DFT (LDA) run on InBiSb2S3Te3 [Cm], Cm order with 100% unlike pairs finished: direction-averaged hole mass mh (harmonic mean) = 0.305 m₀
AM05 run on kesterite Cu2ZnSiS4 [I-4] finished: direction-averaged hole mass mh (harmonic mean) = 0.950 m₀
DFT (LDA) run on Sn4Se3Te, two-dimensional structure (remark: doubtful) finished: direction-averaged hole mass mh (harmonic mean) = 0.067 m₀
TASK run on Sc2Te3 [R-3c] finished: direction-averaged hole mass mh (harmonic mean) = 0.228 m₀
r²SCAN+D3(BJ) run on C12H12Cl4N2Ni [P-1] (remark: doubtful) finished: direction-averaged hole mass mh (harmonic mean) = 4.064 m₀
optB86b-vdW run on KPbCoH6 [Cm] (remark: doubtful) finished: direction-averaged hole mass mh (harmonic mean) = 2.011 m₀
DFT-r2SCAN run on LiTaRhTl [F-43m] (remark: doubtful) finished: direction-averaged hole mass mh (harmonic mean) = 0.440 m₀
DFT (LDA) run on GaAlSe2 [P-6m2] finished: direction-averaged hole mass mh (harmonic mean) = 0.371 m₀
r²SCAN+D3(BJ) run on C6H12N2PdS4 [P-1], -3% biaxial strain in the (100) plane finished: direction-averaged hole mass mh (harmonic mean) = 2.509 m₀, energy difference ΔE with respect to the unstrained lattice = 1.200 meV atom⁻¹, average of the two in-plane principal stresses (tension taken as positive) = -0.454 GPa
WC run on Ca3SO6 [R-3] (remark: doubtful) finished: direction-averaged hole mass mh (harmonic mean) = 2.295 m₀
DFT-r2SCAN run on CaOF [C2/m] (remark: doubtful) finished: direction-averaged hole mass mh (harmonic mean) = 7.573 m₀
rev-vdW-DF2 run on SrGeH6 [Fm-3m] (remark: doubtful) finished: direction-averaged hole mass mh (harmonic mean) = 0.895 m₀
MS-B86bl run on BaAg2SnSe3Te [P1] finished: direction-averaged hole mass mh (harmonic mean) = 0.420 m₀, median optical excitation energy = 4.208 eV
DFT-r2SCAN run on Li2Ta2SeS3 [P3m1] finished: direction-averaged hole mass mh (harmonic mean) = 0.585 m₀, GH = 61.32 GPa, E_VRH = 149.0 GPa, c11 = 206.0 GPa, c12 = 52.41 GPa
DFT-PBEsol run on LiTaS3 [Pnma], +3% biaxial strain in the (010) plane, other dimensions held finished: direction-averaged hole mass mh (harmonic mean) = 0.835 m₀, energy difference ΔE with respect to the unstrained lattice = 14.54 meV atom⁻¹, average of the two in-plane principal stresses (tension taken as positive) = 4.130 GPa
DFT-PBEsol run on TlYbSe2 [P63/mmc] (remark: 4f levels left out) finished: direction-averaged hole mass mh (harmonic mean) = 0.235 m₀, GH = 25.79 GPa, E_VRH = 65.31 GPa, c11 = 76.91 GPa, c12 = 27.75 GPa
DFT-PBEsol run on InAl3AsSb3 [R3m] finished: direction-averaged hole mass mh (harmonic mean) = 0.117 m₀
DFT-HSE06 run on pyrite-type SnO2 [Pa-3], +2.25% shear strain between [110] and [001] (remark: doubtful) finished: direction-averaged hole mass mh (harmonic mean) = 1.842 m₀
DFT (LDA) run on C4H6Cl10Si4 [P-1] finished: direction-averaged hole mass mh (harmonic mean) = 2.135 m₀
TASK run on C2HgN2Se2 [P21/c] (remark: doubtful) finished: direction-averaged hole mass mh (harmonic mean) = 1.374 m₀
DFT-PBEsol run on Mg3WN4 [C2/m] finished: direction-averaged hole mass mh (harmonic mean) = 0.723 m₀
DFT-PBEsol run on HgN4H8Cl2 [C2/m] finished: direction-averaged hole mass mh (harmonic mean) = 1.751 m₀, median optical excitation energy = 8.812 eV
DFT-r2SCAN run on Au2SO3 [P21/c] finished: direction-averaged hole mass mh (harmonic mean) = 1.179 m₀
DFT (LDA) run on C18H16N4O2 [P-1], at 2 GPa (remark: doubtful) finished: direction-averaged hole mass mh (harmonic mean) = 3.396 m₀